| Compound | Space group | Theory | Density [g/cm³] | Energy above competing phases [meV/atom] |
|---|---|---|---|---|
| Rb$_{3}$Er$_{2}$Cl$_{9}$ | No. 164 | r2SCAN+rVV10 | 3.65 | 28 |